DFT results

MgCd7Se4Te4 in P3m1 by HSE06 → computed largest Eg near the Fermi energy 1.084 eV, computed HOMO-LUMO energy gap ΔEHL 1.084 eV
Ni₄Co₃Fe₈Mn in #99, germanium on the nickel site (Ge_Ni) (site 4 of 4), Ge doping level: 25% by AM05 (remark: doubtful) → average DOS within approximately ±0.4 eV of the Fermi level 1.084 states/eV per atom, spin polarisation in the vicinity of the Fermi level -16.80 %, net spin magnetisation per cell 21.83 Bohr magnetons, largest single-site spin moment (m_max) 2.597 Bohr magnetons
(010) HgCu₂GeS₃Se surface in #8, 11.7-Å-thick slab by PBEsol → computed Eg (direct) 0.592 eV
PdNi2Au3Sn6 in P-3m1, (10-10) surface, 3.6 Å film by HSEsol → average DOS within approximately ±0.2 eV of the Fermi level 0.457 states/eV per atom
Ta₂Sr₅Sb₂O₁₅ in #156 by HSE06 → heat of formation -2.66 eV/atom
(101̄0) Al₂Ga₄Ag₂Mg₃ surface in #164, 7.6-Å-thick slab by vdW-DF-cx (remark: doubtful: it includes the strain energy of another functional's geometry) → surface formation energy 1.19 J/m2
Ca3ZnMnO6 in R-3c, Mg substituting for Zn, 1 in 4 by HSE06 (remark: not the ground state) → computed largest Eg near the Fermi energy 4.261 eV, computed HOMO-LUMO energy gap ΔEHL 4.261 eV, net spin magnetisation per cell 12 Bohr magnetons, largest single-site spin moment (m_max) 2.739 Bohr magnetons
Al₈Cu₂IrRu in #89 by r²SCAN+rVV10 → average DOS within approximately ±0.4 eV of the Fermi level 0.398 states/eV per atom